First-principles data

compound  symmetry  system  method  remark  result
α-cristobalite SiO2(101) surface with 4.9 single silanol groups/nm²  -  reaction O-InMe2* + H2O2 → O-InMe(OMe)* + H2O (oxidant's insertion; following O-H* + InMe3 → O-InMe2* + CH4; the grafted In is bonded to one O and one OH of the surface), 1.63 nm² surface cell  transition-state theory on RPBE//r²SCAN+rVV10  not checked against measurements; a higher saddle may lie on the way; other bonds change too  log10(k/s⁻¹) from the adsorbed state at 300 °C 5.8; log10(k/s⁻¹) from the adsorbed state at 400 °C 7.0
amorphous Ga-Zn oxide (Ga:Zn = 5:1)  -  O atom (neighbours Ga at 1.89 Å (which has 4 O), Ga at 1.91 Å (4 O), Ga at 1.91 Å (4 O)), defect-free, quenched sample 4, 1 eV broadening, energy scale calibrated to ZnO's measured peak  r²SCAN with half a core hole  not checked against measurements; a learned potential made the glass  oxygen K-edge photoabsorption cross section at peak 1 of 3 1.28 Mb; X-ray absorption cross-section σ at the 2nd of 3 O K-edge peaks 1.38 Mb; O K-edge absorption cross section at the 3rd of 3 peaks 0.43 Mb
[Te(C2HO4)(OH)3(H2O)2] species in an aqueous medium  -  octahedral, singlet, ligand bound by 1 carboxyl O, protonated at carboxyl O; ligand, in any protonation state: oxalate  ωB97M-V/SMD//B3LYP-D4 with 12 explicit outer waters  -  total IAO charge on the outer water molecules 0.15 e
amorphous indium gallium zinc oxide with an atomic ratio of In:Ga:Zn = 5:1:3  -  O atom (bonded to 2 In, 1 Ga and 1 Zn at 1.89 to 2.22 Å), pristine, quenched model 6  HSE06 on r²SCAN geometries  such values missed their lab check; a learned potential made the glass  oxygen-17 quadrupolar coupling C_Q 3.82 MHz
AlN (aluminium nitride)  No. 186  Sc replacing Al at an edge-type threading dislocation with an a-type Burgers vector, Burgers vector 1/3⟨11-20⟩, line along [0001], glide plane (1-100), core structure: 4 ring, one defect per 10.0 Å of line  HSE06 on r²SCAN geometries  the same calculation in r2SCAN missed its lab check in Si; the clean core has a lower form, which was corrected for  defect–dislocation interaction energy at defect charge q = 0, with attraction counted as positive 2.33 eV
interstitial Si near the interface of HfO2/SiO2 on Si(001)  -  1.7 Å into the amorphous SiO2 from interface 2, the first interface of SiO2 with HfO2, bonded to 2 O at charge +2, bonded to 3 O + 1 Si at charge 0  DFT-r2SCAN  one site in one model; includes a wider rearrangement of the stack; the defect moves or rebonds away from this site; not converged with the cell's size; the same calculation in HSE06 missed its lab check  effective correlation energy U (negative for negative-U behavior), charge state +1 0.33 eV
hydroxylated wurtzite ZnO(0001), with 5.6 bridging OH per nm²  -  surface Zn atom (bonded to 4 O; 1.2 Å below the adsorbate-free surface's top heavy atom; one of 3 alike) beside reacted SiHCl3 (split into Cl2HSi (on O) and Cl (on Zn)), coverage 0.92 per nm²  r²SCAN ΔSCF on r²SCAN+rVV10 geometries  its lab check passed, but had no case like this; the slab has an unscreened polarization field; the slab's own field lowers the top's lines by roughly 0.2 eV against the substrate's; its calibration, in a metal, may not carry over; other products may be lower  Zn 2p3/2 core-level binding energy (CLBE, from the surface's pre-adsorption vacuum level, aligned to one measured peak) 1024.62 eV
single Co impurity atom in glassy SiOₓ with x = 1.75  -  charge state q = 0, arithmetic mean over cells  DFT-r2SCAN  the glass is a bond-switching model  initial-state total magnetic moment for migration 1 μB; dNN(Co) in the initial state of migration 2.05 angstrom; E_strain(IS) of the amorphous host, migration 1.86 eV
diamond-cubic Ge  Fd-3m  Pd on Ge's site, in its lowest form at each charge  DFT-r2SCAN  -  relaxation volume for q = +1, EF at the VBM 0.0 Å^3; relaxation volume in charge state +1 with the Fermi level at the conduction band minimum 7.4 Å^3; (dE_f/dε_∥)_min over orientations, (001) biaxial strain, tension positive, q = +1, EF = E_VBM -33 meV/%; max. slope of formation energy vs. (001) biaxial tensile strain across orientational variants of the defect, q = +1, EF = VBM 66 meV/%; lowest slope of formation energy vs. tensile strain among defect orientations, uniaxial stress along [110], charge +1, Fermi level at the valence band maximum -16 meV/%; max. dE_f/dε over orientations (uniaxial stress ∥ [110], tensile ε > 0, q = +1, EF = E_VBM) 32 meV/%
pseudomorphic Si0.75Ge0.25/Si(001)  -  Ge atom (bonded to 4 Si at 2.39 to 2.42 Å; 3.8 Å from the defect's centre; 6.2 Å into the Si0.75Ge0.25 from the other interface) at a Ge vacancy (charge -1; spin moment 1 μB; 7.6 Å into the Si0.75Ge0.25 from the interface) in a stack  HSE06 ΔSCF  atoms' shifts narrowly missed their lab check; one small model of the interface; the mean of any spin-split line  Ge 2p binding energy shift referenced to the average in the interior of defect-free Si0.75Ge0.25 -0.32 eV
breakdown of CF3C(O)CO already adsorbed on iridium (100) into CF3CO* and CO*  -  -  harmonic transition-state theory on r²SCAN+rVV10//rev-vdW-DF2  the same calculation in rev-vdW-DF2 missed its lab check on barriers  200 °C forward rate constant, log10(k/s⁻¹) 11.6; 300 °C forward rate constant, log10(k/s⁻¹) 11.9; 400 °C forward rate constant, log10(k/s⁻¹) 12.2; log10 of the reverse reaction rate per site in s⁻¹ at unit coverages and 300 °C -4.2
GaAlAs2 (space group P-4m2) in which Mg replaces 3.12% of the Al atoms (3.4×10²⁰ cm⁻³)  -  ordered alloy at its undoped r2SCAN lattice constants, regularly spaced neutral dopants with local -42m symmetry  DFT-r2SCAN  not checked against measurements  average Mg nearest-neighbor distance 2.538 angstrom; magnitude of the Mg off-centring from the lattice site 0.00 angstrom; mean radius R1 of the replaced atom's first coordination shell in the dopant-free host 2.454 angstrom
gaseous AlMe2(StBu)  -  name: (tert-butanethiolato)dimethylaluminium  G0W0@ωB97X-D3(BJ)//ωB97X-D3(BJ)  -  IE of occupied level 1, numbered from the top with degenerate levels merged 9.0 eV
polar orthorhombic ZrO2 (space group Pca2_1) with 6.25% of the cations replaced by La and 3.12% by Mo  -  zero stress, single Zr29La2MoO64 SQS, homogeneous polarization switching via the tetragonal phase  DFT-PBEsol  the same calculation in r2SCAN+rVV10 missed its lab check; real films switch at far lower fields  forward-switching intrinsic Ec, from the steepest gradient of the energy–polarization path 13.7 MV/cm; backward intrinsic coercive field (maximum-slope estimate from the switching path) 10.5 MV/cm
Ti2AlN (titanium aluminum nitride)  No. 194  vacancy-mediated potassium diffusion, occupying the Al lattice site, associated with a missing Al atom  optB86b-vdW on r²SCAN geometries  the same calculation in r2SCAN missed its lab check  extrinsic diffusion activation energy (fixed vacancy concentration) 0.35 eV
B substituting for one Ni atom at a depth of 1.4 Å in Al-terminated NiAl(100)  -  B does not stay on-site when relaxed  rev-vdW-DF2  -  vertical offset of B above the highest atoms of the clean substrate 0.81 angstrom; off-site relaxation distance of boron 2.17 angstrom; nearest B–Al separation 2.11 angstrom; net Bader charge of B -2.62 e; Δr_max (host atoms) 0.20 angstrom
diamond cubic elemental silicon  No. 227  defect pair of a substitutional antimony impurity and a substitutional tellurium impurity, charge state 0, total spin 1/2, approximate point group C3v  DFT-HSE06  the cell is far too small for this state  integrated spin density summed over all Sb sites 0.01 electrons; integrated spin density summed over all Si sites 0.97 electrons; integrated spin density summed over all Te sites 0.03 electrons
C on Si's site with added H near the interface of nitrided SiO2 on 4H-SiC(11-20)  -  2.3 Å into the 4H-SiC from interface 1  DFT-HSE06  one site in one model; the passivant doesn't stay bonded at the defect; not checked against measurements  energy change on passivation with the atomic chemical potential set by H2 molecules and the Fermi level at the center of the 4H-SiC bandgap (negative if energy is released) -0.25 eV
baddeleyite-type hafnium dioxide  -  defect pair of nitrogen incorporated on the oxygen sublattice and nitrogen incorporated on the oxygen sublattice, at O sites with 3 Hf neighbors (average 2.08 Å) and 3 Hf neighbors (average 2.08 Å), spin moment 1 μB in the +1 charge state and 0 μB in the 0 charge state  HISS + one-dimensional multiphonon theory with HSE06 coupling  it has rearranged away from the named sites; one charge is never the lowest (negative U); the host also self-traps holes; from an extrapolated curve; depends on where the coupling is taken; such values missed their lab check badly, and real capture can be far faster  direct non-radiative multiphonon capture cross-section for holes at 300 K, defect initially in charge state 0 2.8e-22 cm²
reaction of H3PO4 with Zr(OH)3–OZr(OH)3 (model compound for ZrO2) that cleaves the Zr–O linkage in aqueous solution  -  6 extra explicit H2O, [etchant] = 1 M, incoming ligand coordinates to the metal first  r²SCAN-D4/SMD//B3LYP-D4  this method missed its lab check; the change with temperature is unreliable; the metal has fewer neighbors than in many solids, so may react far more easily than its film; the metal may hold too few waters; ωB97M-V's barriers on metals are below measured ones; forms with a further bridge, which can be much lower, were left out  log10(k_Eyring/s⁻¹) per bond at 80 °C with 1 mol/L etchant 4.3; log10(k_Eyring/s⁻¹) per bond at 160 °C with 1 mol/L etchant 6.1
a-In-Ga-O (cation ratio In:Ga = 1:2)  -  Ga atom (with a share of the trapped electrons; neighbours O at 1.87, 1.89, 1.96 and 1.98 Å; nearest metal In at 2.71 Å; 1.7 Å from the defect) at an O vacancy (charge 0; the missing O was bonded to 1 In and 2 Ga; nearest metals Ga at 1.7 Å, In at 1.8 Å, Ga at 2.4 Å, Ga at 3.4 Å and Ga at 3.4 Å)  HSE06 ΔSCF on r²SCAN geometries  not checked against measurements; a learned potential made the glass; it may ionize in a larger cell  XPS chemical shift ΔEb of the Ga 2p level relative to its mean in the defect-free film -1.20 eV
gaseous Cr(C6H6)(CO)3  -  name: (benzene)tricarbonylchromium  G0W0@ωB97X-D3(BJ)//ωB97X-D3(BJ)  not checked against measurements  IE of occupied level 7, numbered from the top with degenerate levels merged 15.0 eV; IE of occupied level 8, numbered from the top with degenerate levels merged 15.4 eV; IE of occupied level 9, numbered from the top with degenerate levels merged 15.7 eV; IE of occupied level 10, numbered from the top with degenerate levels merged 15.8 eV; IE of occupied level 11, numbered from the top with degenerate levels merged 16.7 eV; IE of occupied level 12, numbered from the top with degenerate levels merged 17.8 eV
a-Ga-Zn-O (cation ratio Ga:Zn = 2:1)  -  undefected  r²SCAN with semicore states  such values missed their lab check; a learned potential made the glass  mean absolute C_Q(¹⁷O), avg. of 8 quenched samples 4.77 MHz; mean ¹⁷O QCC magnitude (C_Q, lowest of 8 quenched configurations) 4.63 MHz; average magnitude of the ¹⁷O quadrupole coupling constant C_Q, highest of 8 melt-quenched structures 4.90 MHz; 1σ sample-to-sample spread in the mean absolute ¹⁷O quadrupolar coupling constant C_Q across 8 quenched samples 0.09 MHz; average absolute ⁶⁷Zn quadrupole coupling constant C_Q over 8 quenched models 24.5 MHz; mean size of the quadrupole coupling C_Q of ⁶⁷Zn, lowest of 8 quenched samples 20.4 MHz
β-gallia  -  defect pair of lithium incorporated on the gallium sublattice and an oxygen vacancy defect, charge +1, spin 1/2, on the Ga site with 4 O at a mean 1.84 Å and the O site with 3 Ga at a mean 1.91 Å, about C1 symmetry, nucleus: Ga with 6 O at 1.92 to 2.07 Å, 2.03 Å from the atom with the most spin  PBEsol on HSE06 geometries  -  ⁶⁹Ga quadrupolar coupling constant CQ -8.19 MHz; local spin population from Voronoi analysis -0.005 electrons
amorphous Ga-Zn oxide (Ga:Zn = 1:1)  -  O atom (bonded to 2 Ga and 1 Zn at 1.82 to 2.04 Å), defect-free, quenched sample 7  HSE06 on r²SCAN geometries  such values missed their lab check; a learned potential made the glass; the sign means little, as η is near 1  oxygen-17 quadrupolar coupling C_Q 5.84 MHz
wurtzite GaN  P63mc  Al on Ga's site next to Fe on Ga's site, charge 0, spin 5/2, about C1 symmetry, nucleus: Ga with 4 N at 1.94 to 1.96 Å, 3.17 Å from the atom with the most spin  PBEsol on HSE06 geometries  -  ⁶⁹Ga quadrupolar coupling constant CQ 4.39 MHz; local spin population from Voronoi analysis 0.013 electrons
Si-Br bond cleavage in Si(SiH3)3-Br (cluster model of halogen-etched Si) by aqueous OH⁻  -  1 M etchant, +2 explicit H2O, direct reaction, no adduct formed  ωB97M-V/C-PCM//B3LYP-D4  this method missed its lab check; rough, as its top isn't a saddle  Gibbs energy of activation at 25 °C taken as the largest increase from the reactants or any preceding minimum 33.7 kJ mol⁻¹; log10(k_Eyring/s⁻¹) per bond at 25 °C with 1 mol/L etchant 6.9
ScAl intermetallic  No. 221  neutral aluminum vacancy defect  DFT-r2SCAN  not checked against measurements  defect formation energy with the Al chemical potential set to bulk Al 1.44 eV
alpha-Al2O3  R-3c  Hf on Al's site next to Zr on Al's site, charge +1, spin 1/2, about C3 symmetry, nucleus: Al with 6 O at 1.81 to 2.01 Å, 3.65 Å from the atom with the most spin, mean of 3 alike  PBEsol on HSE06 geometries  the isotropic part lacks core polarization  isotropic component of the aluminum-27 hyperfine interaction 4.80 MHz; ²⁷Al dipolar hyperfine coupling b (A∥ = a_iso + 2b) 0.37 MHz
gas-phase reaction ZnCl2(NCMe) → ZnCl2 + MeCN  -  NCMe: acetonitrile  a collision-limit estimate on ωB97M(2)//PBE0-D3(BJ)  not checked against measurements  log₁₀ of the upper-bound high-pressure-limit rate coefficient in s⁻¹ at 200 °C 9.0; log₁₀ of the upper-bound high-pressure-limit rate coefficient in s⁻¹ at 300 °C 10.1; log₁₀ of the upper-bound high-pressure-limit rate coefficient in s⁻¹ at 400 °C 11.0
amorphous indium gallium zinc oxide with an atomic ratio of In:Ga:Zn = 3:2:1  -  O atom (bonded to 2 In and 1 Ga; 3.14 Å from the defect) at interstitial H (charge -1; as a hydroxyl; nearest metals Ga at 2.6 Å, In at 2.7 Å, In at 2.8 Å, In at 3.0 Å and In at 3.4 Å)  DFT-r2SCAN  such values missed their lab check; a learned potential made the glass; it may ionize in a larger cell; metals trap two of the electrons, and in HSE06 such forms are almost never as stable as charge +1  oxygen-17 quadrupolar coupling C_Q 6.06 MHz; asymmetry parameter η of the electric field gradient tensor 0.44
amorphous SiO2 with one OH group to six Si (modelled as Si36O75H6)  -  reaction Si-OH + CH3OH → Si-OCH3 + H2O of one molecule with one Si-OH bond, at one 1.61 Å bond picked as typical, with the attacked Si bonded to 4 O, and the leaving O to 1 H and 1 Si at an angle of 127° to the bond, before the molecule comes  r²SCAN+rVV10  the glass is a bond-switching model  Bader charge on the attacked Si atom 3.26 e; QTAIM charge of the leaving O atom -1.48 e